OFR2 run on Mg₄Pt₂Ga₃ [C2/m, no. 12] finished: density of states within about 0.2 eV of the Fermi level = 0.253 states/eV per atom
PBEsol run on (001) NaHg surface [Cmcm, no. 63], slab thickness = 5.1 Å finished: density of states within about 0.2 eV of the Fermi level = 0.391 states/eV per atom
PBEsol run on HfFeIrGa [F-43m], (110) surface, 4.3 Å film finished: density of states within about 0.2 eV of the Fermi level = 1.050 states/eV per atom, spin polarisation near the Fermi level = -64.17 %, largest spin moment on one atom = 1.681 μB
PBEsol run on Au8Sn [I4/mmm], (100) surface, 8.8 Å film finished: density of states within about 0.2 eV of the Fermi level = 0.309 states/eV per atom